Simulation summary

According to rev-vdW-DF2, the cyclic surface species cyclo[C(CH3)CH2CH2CH2CH2] on the mixed hafnium/nitrogen-terminated HfN(100) face has a shortest C–Hf bond length between adsorbate and surface of 2.37 Å and a longest C–C bond in the adsorbed species of 1.55 Å.